Simulation summary

crystal & symmetry & theory & remark & result & experiment \\
\hline
cubic CoRu & Pm$\bar{3}$m & PET-OMat-S (machine-learned potential) & doubtful: the cell is unstable against strain in DFT & second-order elastic constant C$_{11}$ 175.2 GPa; second-order elastic constant C$_{12}$ 239.6 GPa; second-order elastic constant C$_{44}$ 148.2 GPa & - \\
tetragonal TaInBa$_2$O$_6$ & P4/mmm & DFT (PBE) & doubtful & hole eff. mass (directional harmonic avg.) 0.624 m_0 & - \\
cubic YNaCs$_2$F$_6$ & Fm$\bar{3}$m & DFT (r2SCAN) & - & volume per atom 18.4 Å³ per atom & - \\
ZrSi2N4 & R3m & DFT (PBEsol) & - & volume per atom 10.4 Å³ per atom & - \\
cubic Mg$_2$Si & Fm$\bar{3}$m & WC & - & E$_{form}$ -0.17 eV atom⁻¹ & formation enthalpy -63.59 kJ/mol (cubic) \\
trigonal Cd$_2$STe & P3m1 & PBE+D4 & without LO-TO splitting & highest optical phonon frequency at Γ 256 cm-1 & - \\
MgS & F-43m & PBEsol+D3(BJ) & - & G$_{VRH}$ 19.46 GPa; VRH-averaged elastic modulus E 52.94 GPa; second-order elastic constant C$_{11}$ 78.11 GPa; second-order elastic constant C$_{12}$ 55.75 GPa; second-order elastic constant C$_{44}$ 28.20 GPa & - \\
rhombohedral HgRh$_2$Na$_4$Si & R3m & PET-OMAD-S (machine-learned potential) & - & second-order elastic constant C$_{11}$ 58.91 GPa; second-order elastic constant C$_{12}$ 84.19 GPa; second-order elastic constant C$_{13}$ 26.03 GPa; second-order elastic constant C$_{33}$ 39.89 GPa; second-order elastic constant C$_{44}$ 11.84 GPa & - \\